Computed values

Sr2ZrRuO6 in I4/m by SevenNet-0 (machine-learned potential) (remark: without LO-TO splitting) => highest zone-center phonon 748 cm⁻¹
TiSi2C3 in I-4m2, +1% biaxial strain in the (001) plane by PBE (remark: without LO-TO splitting) => highest zone-center phonon 795 cm⁻¹
Cd3Zn2S4Se in R3m by revPBE+D3(BJ) (remark: without LO-TO splitting) => highest zone-center phonon 332 cm⁻¹
TaNbC2 in R-3m, P = 6 GPa by PBEsol (remark: without LO-TO splitting) => highest zone-center phonon 691 cm⁻¹